{"formula": "tetragonal HfO₂ (P42/nmc)", "case": "clamped to the polar phase's (001) plane at -2% biaxial strain, in its own lowest orientation", "xc": "DFT (LDA)", "remark": "the same calculation in r2SCAN+rVV10 missed its lab check; functionals disagree widely", "direction-averaged clamped-strain static permittivity": 53.3, "mechanically clamped static dielectric constant in the film's thickness direction, with the fourfold axis in that direction": 17.8, "smallest principal component of the clamped static dielectric tensor": 17.8, "intermediate principal component of the static permittivity tensor (clamped)": 59.0, "largest principal low-frequency dielectric constant, clamped (fixed strain)": 83.2}
{"formula": "HfCoP", "sg": "Pnma", "case": "r2SCAN structure, axes b < a < c", "xc": "r²SCAN + Boltzmann transport with a constant relaxation time", "remark": "this method missed its lab check on Hall coefficients for a constant mean free path; its Fermi surface is small, so slight doping could change this greatly", "ordinary low-field Hall coefficient RH for B ∥ a at 295 K (negative for electrons) [×10⁻¹⁰ m³/C]": -235, "normal Hall coefficient at 295 K (low field along b, negative for n-type conduction) [×10⁻¹⁰ m³/C]": 10.4, "low-field ordinary RH (295 K, H ∥ c) [×10⁻¹⁰ m³/C]": 123, "295 K ordinary Hall coeff. (low field, avg. over directions, − for electrons, + for holes) [×10⁻¹⁰ m³/C]": -33.7}
{"formula": "TiN (100), bare", "case": "reaction [C5H9O2]* + MoO2Cl2 → Cl* + [C5H9O2]MoO2Cl* at a full inhibitor layer of pivalic acid (bound by tBuCOOH → C5H9O2* + ½ H2; 3.9 per nm²), less one molecule per cell,, 1.78 nm² cell", "xc": "r²SCAN+rVV10", "remark": "not checked against measurements; other bonds change too", "energy of the adsorbed products relative to the separated reactants [eV]": 0.50}
{"formula": "the reaction Ni(CH3CH(CH2)NCHCHNCH(CH3)CH3)(iPr-dad)* → Ni(iPr-dad)* + CH3CH(CH2)NCHCHNCH(CH3)CH3* on Ni-terminated δ-Ni2Si(100) (axes b < a < c)", "case": "iPr-dad: 1,4-diisopropyl-1,4-diazabutadiene", "xc": "RPBE//rev-vdW-DF2", "remark": "this method puts whole depositions too far uphill", "reaction energy for separately adsorbed reactants and products [eV]": -0.93}
{"formula": "clean Ir(111)", "case": "reaction TiCl3* → TiCl2* + Cl* (further dissociation; following TiCl4 → TiCl3* + Cl*; the grafted Ti is bonded to three Ir of the surface), 1.02 nm² cell", "xc": "r²SCAN+rVV10", "remark": "not checked against measurements", "ΔE_rxn [eV]": 0.26, "reaction energy to the product, at the best site found [eV]": 0.17}
{"formula": "gas-phase reaction BiCl2(NMe2) → BiCl2 + NMe2", "xc": "a collision-limit estimate on ωB97M-V//PBE0-D3(BJ)", "remark": "not checked against measurements", "log10 k∞ (s⁻¹), upper bound, 200 °C": -0.8, "log10 k∞ (s⁻¹), upper bound, 300 °C": 2.6, "log10 k∞ (s⁻¹), upper bound, 400 °C": 5.1}
{"formula": "an isolated pair of neutral P and Sc atoms", "case": "lowest electronic state found", "xc": "scalar-relativistic r²SCAN", "energy spacing of the two most stable electronic configurations identified at an interatomic distance of 0.8 Å [eV]": 0.26, "energy spacing of the two most stable electronic configurations identified at an interatomic distance of 0.9 Å [eV]": 0.64, "energy spacing of the two most stable electronic configurations identified at an interatomic distance of 1 Å [eV]": 0.54, "energy spacing of the two most stable electronic configurations identified at an interatomic distance of 1.1 Å [eV]": 0.78, "energy spacing of the two most stable electronic configurations identified at an interatomic distance of 1.2 Å [eV]": 0.26, "energy spacing of the two most stable electronic configurations identified at an interatomic distance of 1.3 Å [eV]": 0.02}
{"formula": "zinc monoxide", "case": "La_{Zn} defect, charge +1, no free-carrier scattering, 1e20 defects/cm³, averaged over directions", "xc": "r²SCAN + T-matrix and Boltzmann transport", "remark": "this method missed its lab check on dopants that give free carriers; the defect's scattering is probably a little low", "lattice thermal conductivity reduction at room temperature [%]": 46, "excess thermal resistivity at room temperature [m K/kW]": 18}
{"formula": "the intrinsic stacking fault on (111) in a random diamond-cubic Si0.333Ge0.667 alloy", "case": "without segregation", "xc": "DFT (r2SCAN)", "dilatation normal to the fault [Å]": 0.038}
{"formula": "single zinc atom substituted into the tungsten lattice 2.2 Å beneath the (110) face", "xc": "rev-vdW-DF2", "z(Zn) − z(top atoms of clean surface) [Å]": -2.19, "Zn displacement from the ideal lattice site [Å]": 0.02, "r(Zn–nearest W) [Å]": 2.76, "Bader charge of the zinc atom [e]": 0.02, "largest host-lattice atomic displacement u_max [Å]": 0.08}
{"formula": "InGaZnO₄ in the amorphous phase", "case": "O atom (of a hydroxyl; neighbours Ga at 1.84 Å (which has 4 O), In at 2.12 Å (5 O); H at 1.042 Å; 1.04 Å from the defect) at interstitial H (charge +1; as a hydroxyl; nearest metals Ga at 2.3 Å, In at 2.7 Å, In at 2.8 Å, Ga at 2.8 Å and In at 3.0 Å), 1 eV broadening, energy scale calibrated to ZnO's measured peak", "xc": "r²SCAN with half a core hole", "remark": "such values missed their lab check; a learned potential made the glass", "leading-edge position of the O K-edge XAS at σ_abs = 0.25 Mb [eV]": 533.18, "center of mass of the O K-edge XAS spectrum between 528 and 548 eV [eV]": 540.26, "O K-edge XAS peak position (1st of 2 peaks) [eV]": 536.6, "energy position of oxygen K-edge XANES peak 2 of 2 [eV]": 542.3}
{"formula": "cyclo[CH₂CH₂CH₂CH₂CH]* + * → cyclo[CH₂CH₂CH₂CHCH]* + H* over Mo(111)", "xc": "rev-vdW-DF2", "remark": "this method missed its lab check", "activation energy from the adsorbed reactant [eV]": 0.28}
{"formula": "gas-phase dissociative electron attachment e⁻ + Mn(EtCp)2 → Mn(EtCp)⁻ + EtCp", "xc": "PBE0-D3(BJ)//ωB97X-D3(BJ)", "remark": "not checked against measurements; a ground state's spin is unsure", "thermochemical onset at 0 K [eV]": 2.01}
{"formula": "free-standing 2H-WS₂ monolayer with an H interstitial inside the layer", "xc": "hybrid DFT (HSE06)", "remark": "the same atoms are lower as another defect; such sites, shapes and spins missed their lab check", "net spin polarization N_↑ − N_↓ in the +1 charge state [μ_B]": 0.0, "nearest-neighbour H–W distance in charge state +1 [Å]": 1.86, "Bader charge of the H atom in charge state +1 [e]": -0.36, "net spin polarization N_↑ − N_↓ in the 0 charge state [μ_B]": 1, "nearest-neighbour H–W distance in charge state 0 [Å]": 1.82, "Bader charge of the H atom in charge state 0 [e]": -0.31}
{"formula": "amorphous gallium zinc oxide with an atomic Ga:Zn ratio of 1:1", "case": "Ga atom (bonded to 5 O at 1.84 to 2.06 Å), defect-free, quenched sample 1", "xc": "r²SCAN with semicore states", "remark": "such values missed their lab check; a learned potential made the glass", "⁷¹Ga quadrupolar coupling constant C_Q [MHz]": -11.9}
{"formula": "gas-phase reaction PHMe2 → PMe2 + H", "xc": "ωB97M-V//PBE0-D3(BJ)", "DH_298 (bond dissociation enthalpy) [kJ/mol]": 336.0, "ΔG (298 K, 1 bar) [kJ/mol]": 302, "ΔG (500 K, 1 bar) [kJ/mol]": 278, "ΔG (700 K, 1 bar) [kJ/mol]": 253}
{"formula": "reaction Ti(Cp)* + H* → Ti* + CpH* on Al-terminated γ-TiAl(110)", "xc": "optB88-vdW//rev-vdW-DF2", "remark": "the same calculation in rev-vdW-DF2 missed its lab check; only an estimate, as no saddle converged", "energy barrier measured from the isolated adsorbed reactants [eV]": 2.88}
{"formula": "otherwise H-passivated (110) surface of Si", "case": "band of the torsion of SiH bonded to Si (mixed with the bend of H bonded to two Si; one mode per cell) at the reacting site after the step SiH3* → SiH* + H2(g) (at two bonded surface atoms (Si-SiH3 and Si-H)), 1.3 nm² cell", "xc": "r²SCAN+rVV10", "remark": "the product may have lower forms", "proportion of the band due to the named motion [%]": 46}
{"formula": "bixbyite-type In₂O₃(111) with 6.8 HF per nm² adsorbed on the clean surface", "case": "1.78 nm² cell", "xc": "rev-vdW-DF2//r²SCAN+rVV10", "remark": "a rebuilt layer, which a real surface needn't reach", "ΔE_vac vs. the unmodified surface (referenced to the potential deep in the slab) [eV]": 0.01}
{"formula": "Tl dissolved interstitially in low-k organosilicate glass (SiCOH) with two CH3 groups for every three Si", "case": "charge 0, mean over cells' lowest sites", "xc": "DD-PBE0 on r²SCAN geometries", "remark": "not checked against measurements; the glass is a bond-switching model", "formation energy with μ_Tl set to the energy of an isolated Tl atom [eV]": 0.01}
{"formula": "I replacing one Rh atom at a depth of 0.5 Å in Si-terminated RhSi(011) (MnP structure)", "case": "axes b < a < c, I relaxes off the site", "xc": "r²SCAN+rVV10 on rescaled rev-vdW-DF2 geometries", "remark": "the same calculation in rev-vdW-DF2 missed its lab check on pure metals", "I_Rh defect formation energy with chemical potentials fixed by gas-phase HI minus ½ H₂ for I and the elemental solid for Rh [eV]": 0.68}
{"formula": "hydrogenated amorphous Si network (H₁₂Si₁₀₈) in which 10% of the atoms are H", "case": "reaction Si-Si + H2 → Si-H + H-Si of one molecule with one Si-Si bond, at one 2.43 Å bond picked for a low product, with the attacked Si bonded to 4 Si, and the leaving Si to 4 Si at angles of 62°, 91° and 119° to the bond", "xc": "r²SCAN on r²SCAN+rVV10 geometries", "remark": "barely checked against measurements; a learned potential made the glass; probably about 0.2 eV too low, to judge by coupled cluster on molecules; the highest of 2 saddles; a higher saddle may lie on the way", "activation energy Ea from the lowest-energy pre-reaction state at the bond [eV]": 1.15}
{"formula": "C-type yttrium sesquioxide", "case": "V_{O} defect, charge +1, spin 1/2, about C1 symmetry, nucleus: Y with 5 O at 2.18 to 2.30 Å, 4.25 Å from the atom with the most spin", "xc": "hybrid DFT (HSE06)", "remark": "hardly checked against measurements for such a metal; the orbital term is left out, and may be large; the isotropic part lacks core polarization", "isotropic hyperfine constant a of yttrium-89 [MHz]": -56.6, "⁸⁹Y dipolar hyperfine coupling constant T (A∥ = A_iso + 2T) [MHz]": -4.26}
{"formula": "IrAl atomic layer deposition (thermal, dose order Ir(acac)3, AlH(CH₃)₂, starting surface Al/Ir-terminated IrAl(110))", "case": "doses: 10 Pa for 2 s then 100 Pa for 10 s, with 5 s purges, acac: acetylacetonate", "xc": "a mean-field microkinetic model on rev-vdW-DF2 (worse than guessing on published processes)", "remark": "this model missed its lab check; the model has no sink for the precursor's carbon, so any that stays limits growth; the cycles deposit an excess of the co-reactant's metal, with solid C favoured; the co-reactant alone keeps depositing its own metal", "net Al GPC at 300 °C [atoms/nm²]": 2.2, "net Ir GPC at 300 °C [atoms/nm²]": 0.00, "net Al GPC at 400 °C [atoms/nm²]": 150, "net Ir GPC at 400 °C [atoms/nm²]": 0.00}